DFT results

DFT-PBEsol run on Sr3Mg4Y intermetallic [P4/mmm] finished: N(E) within ~0.4 eV of EF = 0.911 states/eV per atom
DFT-r2SCAN run on In8Sn [I4/mmm], (110) surface, 6.8 Å film finished: mean distance to the closest neighbouring atom = 3.185 Å, separation of the film's two opposite outermost atomic planes = 4.585 Å, smallest interatomic separation = 3.136 Å
optB86b-vdW run on TiNb2SiGe5 [C2] (remark: doubtful: it includes the strain energy of another functional's geometry) finished: enthalpy of mixing ΔH_mix from the C222 end members TiNb2Ge6 and TiNb2Si6 = 12.25 meV atom⁻¹
BEEF-vdW run on palladium nickel antimonide PdNiSb [F-43m], antimony-site germanium, 1 of 8 replaced finished: N(E) within ~0.4 eV of EF = 0.725 states/eV per atom
HSE12s run on NiAl12 intermetallic [Im-3] finished: N(E) within ~0.4 eV of EF = 0.346 states/eV per atom
DFT-PBEsol run on Au8In intermetallic [C2/m], (100) slab, 12.9 Å thick film finished: surface energy γ = 1.11 J/m2
DFT-HSE06 run on Cs2NbSeCl5 [I4mm], (100) surface, 7.3 Å film finished: conduction band minimum below the vacuum level = 3.99 eV
DFT (LDA) run on Cu2HgSiSeTe3 [Cm], mercury-site zinc, 1 of 4 replaced finished: computed HOMO-LUMO energy gap ΔEHL = 0.039 eV
DFT-HSE06 run on CaTiN2 [Pmmn] finished: computed energy gap = 1.91 eV
DFT-r2SCAN run on B2 ScCo(110) slab, 8.7 Å thick film finished: surface energy γ = 1.83 J/m2
MS1 run on Ta2MoS5Se [Cm] finished: N(E) within ~0.2 eV of EF = 0.578 states/eV per atom
DFT-r2SCAN run on Fr2NaAlCl6 [Fm-3m], (110) surface, 10.9 Å film finished: surface energy γ = 0.25 J/m2
DFT-PBEsol run on PdNiGe [P-62m] finished: cell volume per atom = 13.2 Å^3/atom
DFT-r2SCAN run on Bi2OS2 [Ibam], bismuth-site arsenic, 1 of 12 replaced finished: energy of substitution = 0.45 eV
PET-OMat-S (machine-learned potential) run on Ga4As3Bi [P-43m], bismuth-site tin, 1 of 4 replaced finished: energy of substitution = 0.08 eV
DFT-r2SCAN run on orthorhombic Ti3Sn(010) slab, 5.2 Å thick film finished: surface energy γ = 1.69 J/m2